DFT (r2SCAN) predicts that Zr<sub>2</sub>Ba<sub>2</sub>RbN<sub>4</sub>F [I4/mmm] has a formation energy of -1.76 eV/atom.

the Boltzmann equation for a metal (r²SCAN, scaled by Ziman's formula, with PBEsol's spin-orbit correction) predicts that Ga<sub>6</sub>ZrHf [I4mm] (spin-orbit: if heavy) has a phonon-limited resistivity at 77 K by Ziman's formula in r2SCAN, with any correction for spin-orbit coupling of 2.27 μΩ cm.